polar orthorhombic (Pca21) ZrO2 ((101) film, -2% biaxial strain, single domain, axis 1 = long axis, axis 3 ∥ P (fluorite reference)) was studied in DFT (r2SCAN) (remark: not checked against measurements), where its elastic stiffness coefficient c11 (Voigt notation) equals 398 GPa, its elastic stiffness coefficient c22 (Voigt notation) equals 377 GPa, its elastic stiffness coefficient c33 (Voigt notation) equals 381 GPa, its elastic stiffness coefficient c23 (Voigt notation) equals 130 GPa, its elastic stiffness coefficient c13 (Voigt notation) equals 119 GPa and its elastic stiffness coefficient c12 (Voigt notation) equals 167 GPa.

an isolated pair of neutral Cr and Rb atoms (lowest electronic state found, spin-unrestricted) was studied in scalar-relativistic r2SCAN, where its ⟨S**2⟩ at r = 0.6 Å equals 0.76, its ⟨S**2⟩ at r = 0.7 Å equals 0.76, its ⟨S**2⟩ at r = 0.8 Å equals 0.76, its ⟨S**2⟩ at r = 0.9 Å equals 0.76, its ⟨S**2⟩ at r = 1 Å equals 3.76 and its ⟨S**2⟩ at r = 1.1 Å equals 3.76.

the gas-phase reaction Ir(dmae)3 → Ir(dmae)2 + dmae (dmae: 2-dimethylaminoethoxo) was studied in a collision-limit estimate on ωB97M-V//PBE0-D3(BJ) (remark: not checked against measurements; the functionals disagree widely), where its upper limit of log10 k∞ (k∞ in s⁻¹) at 200 °C equals -2.0, its upper limit of log10 k∞ (k∞ in s⁻¹) at 300 °C equals 2.3 and its upper limit of log10 k∞ (k∞ in s⁻¹) at 400 °C equals 5.3.

Within ωB97M-V//r2SCAN+rVV10, the etch step F2(g) → F (on a further Si and a further Si) + F (on a further Si), with the surface's Si-Si parted (the first reaction of F2 near the Si-Ge back bond of (*Ge)2(*SiH)SiH; Ge in place of two of the site's Si neighbours) on Si(100)-(2×1), with one H on each dimer atom (1.18 nm² cell) (remark: not checked against measurements) is found to have a reaction energy relative to the separated reactants of -5.75 eV.